Within EAM (force field), tetragonal intermetallic Pt₅Ni₄Au (P4/mmm, No. 123) is found to have an elastic stiffness coefficient c44 of 68.54 GPa, a ν_VRH of 0.391, a longitudinal wave velocity of the polycrystalline aggregate of 3.951 km s⁻¹, a transverse acoustic velocity vT in polycrystalline form of 1.670 km s⁻¹ and a θD from elastic constants of 237.1 K.
Within EAM (force field), Co8Ag (I4/mmm) is found to have an elastic stiffness coefficient c44 of 85.77 GPa, a ν_VRH of 0.351, a longitudinal wave velocity of the polycrystalline aggregate of 5.104 km s⁻¹, a transverse acoustic velocity vT in polycrystalline form of 2.443 km s⁻¹ and a θD from elastic constants of 357.8 K.
Within PET-OMat-S (machine-learned potential), CuAlS2 (P42/m) is found to have an elastic stiffness coefficient c44 of 2.57 GPa, a ν_VRH of 0.233, a longitudinal wave velocity of the polycrystalline aggregate of 2.586 km s⁻¹, a transverse acoustic velocity vT in polycrystalline form of 1.526 km s⁻¹ and a θD from elastic constants of 172.8 K.
Within GGA-PBEsol, cubic intermetallic TaRu₃ (Pm3̄m, No. 221) is found to have an elastic stiffness coefficient c44 of 189.2 GPa, a ν_VRH of 0.296, a longitudinal wave velocity of the polycrystalline aggregate of 5.932 km s⁻¹, a transverse acoustic velocity vT in polycrystalline form of 3.192 km s⁻¹ and a θD from elastic constants of 437.0 K.
Within DFT-LDA, rhombohedral ordered Cd₀.₂₅Hg₀.₇₅S₀.₇₅Te₀.₂₅ (R3m, No. 160) is found to have an elastic stiffness coefficient c44 of 11.37 GPa, a ν_VRH of 0.401, a longitudinal wave velocity of the polycrystalline aggregate of 3.295 km s⁻¹, a transverse acoustic velocity vT in polycrystalline form of 1.343 km s⁻¹ and a θD from elastic constants of 150.8 K.
tetragonal intermetallic TaZr₄W₅ (P4/mmm, No. 123) (at the lattice parameters of TaNb₄W₅) was studied in PET-MAD-S 1.6 (machine-learned potential), where its elastic stiffness coefficient c44 equals 45.44 GPa, its ν_VRH equals 0.441, its longitudinal wave velocity of the polycrystalline aggregate equals 3.756 km s⁻¹, its transverse acoustic velocity vT in polycrystalline form equals 1.224 km s⁻¹ and its θD from elastic constants equals 161.3 K.
tetragonal intermetallic FePd₅ (P4/mmm, No. 123) was studied in EAM (force field), where its elastic stiffness coefficient c44 equals 76.69 GPa, its ν_VRH equals 0.373, its longitudinal wave velocity of the polycrystalline aggregate equals 4.764 km s⁻¹, its transverse acoustic velocity vT in polycrystalline form equals 2.144 km s⁻¹ and its θD from elastic constants equals 297.0 K.
Within SevenNet-0 (machine-learned potential), tetragonal HfAc₂N₂Te₂ (I4/mmm, No. 139) is found to have an elastic stiffness coefficient c44 of 19.77 GPa, a ν_VRH of 0.326, a longitudinal wave velocity of the polycrystalline aggregate of 3.834 km s⁻¹, a transverse acoustic velocity vT in polycrystalline form of 1.948 km s⁻¹ and a θD from elastic constants of 227.4 K.
tetragonal scandium palladium aluminum germanide Sc₂PdAl₄Ge₂ (I4/mmm, No. 139) was studied in PET-OMat-S (machine-learned potential), where its elastic stiffness coefficient c44 equals 36.92 GPa, its ν_VRH equals 0.306, its longitudinal wave velocity of the polycrystalline aggregate equals 5.586 km s⁻¹, its transverse acoustic velocity vT in polycrystalline form equals 2.954 km s⁻¹ and its θD from elastic constants equals 373.9 K.
MgCo2Pd9 (I4/mmm) was studied in PET-OMat-S (machine-learned potential), where its elastic stiffness coefficient c44 equals 82.21 GPa, its ν_VRH equals 0.331, its longitudinal wave velocity of the polycrystalline aggregate equals 4.602 km s⁻¹, its transverse acoustic velocity vT in polycrystalline form equals 2.311 km s⁻¹ and its θD from elastic constants equals 314.5 K.
Within PET-OMat-S (machine-learned potential), tetragonal intermetallic Mo₃Re₅ (P4/mmm, No. 123) is found to have an elastic stiffness coefficient c44 of 112.0 GPa, a ν_VRH of 0.357, a longitudinal wave velocity of the polycrystalline aggregate of 5.104 km s⁻¹, a transverse acoustic velocity vT in polycrystalline form of 2.404 km s⁻¹ and a θD from elastic constants of 323.9 K.
rhombohedral Hg₃Zn₄Se₃Te₄ (R3m, No. 160) was studied in Stillinger-Weber (force field), where its elastic stiffness coefficient c44 equals 17.86 GPa, its ν_VRH equals 0.348, its longitudinal wave velocity of the polycrystalline aggregate equals 3.378 km s⁻¹, its transverse acoustic velocity vT in polycrystalline form equals 1.632 km s⁻¹ and its θD from elastic constants equals 180.4 K.
Within MACE-MPA-0 (machine-learned potential), trigonal intermetallic Ti₃MoPd₂ (P3̄m1, No. 164) is found to have an elastic stiffness coefficient c44 of 28.97 GPa, a ν_VRH of 0.410, a longitudinal wave velocity of the polycrystalline aggregate of 5.108 km s⁻¹, a transverse acoustic velocity vT in polycrystalline form of 1.996 km s⁻¹ and a θD from elastic constants of 268.9 K.
Within MACE-MPA-0 (machine-learned potential), rhombohedral intermetallic Ir₄Mn (R3̄m, No. 166) (remark: not the ground state) is found to have an elastic stiffness coefficient c44 of 136.1 GPa, a ν_VRH of 0.276, a longitudinal wave velocity of the polycrystalline aggregate of 5.140 km s⁻¹, a transverse acoustic velocity vT in polycrystalline form of 2.857 km s⁻¹ and a θD from elastic constants of 392.9 K.
tetragonal intermetallic VZn₅Ag₂ (I4/mmm, No. 139) was studied in PET-OMat-S (machine-learned potential), where its elastic stiffness coefficient c44 equals 51.89 GPa, its ν_VRH equals 0.306, its longitudinal wave velocity of the polycrystalline aggregate equals 4.285 km s⁻¹, its transverse acoustic velocity vT in polycrystalline form equals 2.265 km s⁻¹ and its θD from elastic constants equals 303.7 K.
rhombohedral CdPb₃Se₂Te₂ (R3̄m, No. 166) was studied in SevenNet-0 (machine-learned potential), where its elastic stiffness coefficient c44 equals 26.72 GPa, its ν_VRH equals 0.339, its longitudinal wave velocity of the polycrystalline aggregate equals 2.846 km s⁻¹, its transverse acoustic velocity vT in polycrystalline form equals 1.403 km s⁻¹ and its θD from elastic constants equals 149.9 K.